monoclinic HfO₂ [P2₁/c, no. 14], fluorine–fluorine complex (F_O–F_O), charge -2, on the O site with 3 Hf at 2.04 to 2.14 Å, atom: Hf with 5 O at 2.06 to 2.66 Å and 1 F at 2.25 Å, 1.8 Å from the defect by r2SCAN meta-GGA -> Bader charge of Hf (ground state) 1.80 e, change in the Bader charge of Hf (from the perfect crystal) -0.85 e